compound	case	functional	remark	result
a free-standing (010) film of 6 cation layers cut from monoclinic (P21/c) ZrO2	with 1 × (O added as a peroxide) on each face per 27 Å² cell	one-shot HSE06 on r²SCAN+rVV10 orbitals and geometries	this method missed its lab check; the k-mesh can miss a band edge	ionization energy from the bulk VBM averaged over both surfaces 8.83 eV
free-standing (101) slab of tetragonal (P42/nmc) Hf0.5Zr0.5O2 with 6 cation layers	Miller indices referred to a 3.6 × 3.6 × 5.2 Å cell, alternating Hf and Zr planes, clean surface	one-shot HSE06 on r²SCAN+rVV10 orbitals and geometries	this method missed its lab check; the k-mesh can miss a band edge	ionization energy from the bulk VBM averaged over both surfaces 8.32 eV
a free-standing (001) film of 4 cation layers cut from monoclinic (P21/c) HfO2	with 2 H2O taken up on each face per 26 Å² cell	one-shot HSE06 on r²SCAN+rVV10 orbitals and geometries	not checked against measurements; sensitive to the arrangement of H; the k-mesh can miss a band edge	ionization energy averaged over both surfaces 7.17 eV; electron affinity averaged over both surfaces 1.19 eV; calculated Eg (counting any surface states) 6.0 eV